Compound; Symmetry; Method; ΔHf [eV per atom]; experiment
HfWO5; Cmcm; DFT (PBE); -2.73; -
LaZrSb; I4/mmm; DFT (r2SCAN); -0.95; -
Nb2FeB2; P4/mbm; DFT (PBE); -0.64; -
MnAlO(PO4); C2/m; DFT (r2SCAN); -2.62; -
Sr3Er2O6; R-3c; DFT (r2SCAN); -3.34; -
KInW2O8; R-3; DFT (r2SCAN); -2.21; -
BaMnOS; Cmcm; r2SCAN+rVV10; -2.22; -
lanthanum tantalate; C2/c; hybrid DFT (HSE06); -3.36; -
YSc2Ir; Pnma; DFT (r2SCAN); -0.62; -
CsHg2; I4/mcm; DFT (r2SCAN); -0.20; -
KCu4Te4; P-6m2; DFT (r2SCAN); -0.28; -
Tl4TaS4I; P63; r2SCAN+rVV10; -0.69; -
EuTc5H4; Cmmm; DFT (r2SCAN); 0.05; -
KLa5Bi4Te2; P-3m1; optB86b-vdW; -1.22; -
Heusler alloy Ru2TiGe; -; DFT (PBE); -0.68; -
magnesium hydroxide; Pmn21; r2SCAN+rVV10; -1.85; Mg(OH)2 (trigonal, P-3m1): formation enthalpy -924.7 kJ/mol (298 K)